Computed values

1. tetragonal PdBaF₄ (#140), n-type carriers: HSE06 + SOC peak thermoelectric power factor per relaxation time at room temperature 11 ×10¹⁰ W/(m K² s), peak thermoelectric power factor per relaxation time at 600 K 21 ×10¹⁰ W/(m K² s), peak thermoelectric power factor per relaxation time at 900 K 22 ×10¹⁰ W/(m K² s)